compound	space group	functional	G-modulus [GPa]	Young's modulus (Y) [GPa]
SrCdHf2O6	P42/nmc	r²SCAN	96	246
Ti3AlB4	P6_3/mmc, #194	r²SCAN	178	407
Sr10As2Se7	P21/c	r²SCAN	25	62
Hg2Nb2O7	Fd-3m	r²SCAN	75	195
Ta2CS2	P6_3mc, #186	r2SCAN+rVV10	48	118
Ti2Os3Si	Cmmm, #65	r²SCAN	159	401
LaCeLuPN5	Fmmm, #69	r²SCAN	109	272
NbS3-I	P-1, #2	r2SCAN+rVV10	28	70